Computed values

crystal  symmetry  method  remark  Pb₂Si₃Ge₅–Zr₂Si₃Ge₅ mixing energy (I4̄m2 endmembers as reference) [meV/atom]
ZrPbSi₃Ge₅  Imm2  PBE  doubtful: it includes the strain energy of another functional's geometry  2.354